[LAK on r²SCAN geometries] amorphous In-Zn oxide (In:Zn = 1:2), O atom (bonded to 2 In and 2 Zn at 1.93 to 2.35 Å), defect-free, quenched sample 3 (remark: such values missed their lab check; a learned potential made the glass): quadrupole coupling C_Q of ¹⁷O = 1.52 MHz